MnP-type NiSi(010) / about 5 Å of melt-quenched TiN / MnP-type NiSi(010) junction, lowest total energy among 3 small samples, stack order bottom → top, close-packed rows aligned parallel by r²SCAN (remark: a learned potential made the glass; the film has reacted with the leads) => net Bader charge on the lower NiSi per unit interface area 0.4 e/nm², net Bader charge of the TiN normalised by interface area -0.7 e/nm², Bader net charge per unit area, upper NiSi 0.3 e/nm²